DFT results

Within RPBE, Re diffusion along the bcc W Σ3[11̄0](112) STGB (remark: the same calculation in r2SCAN missed its lab check) is found to have an energy of the substitutional Re above the most stable state of Re there of 0.00 eV and an energy of the pair of substitutional Re and a vacancy on W sites above the most stable state of Re there of 2.76 eV.